DFT results

## Sn3AgAu3 (R-3), cadmium on the silver site, site fraction 1/4
PET-OMat-S (machine-learned potential) results
substitution energy: -0.13 eV

## GaCa5Ge2 (I4/mcm), silicon on the germanium site, site fraction 1/8
DFT (r2SCAN) results
substitution energy: 0.40 eV

## L12 Co3V, iron on the vanadium site, site fraction 1/8
PET-OMat-S (machine-learned potential) results
substitution energy: 1.03 eV

## AlGa4P3As2 (R3m), cadmium on the gallium site (site 1 of 4), site fraction 1/16
SevenNet-l3i5 (machine-learned potential) results
substitution energy: 1.03 eV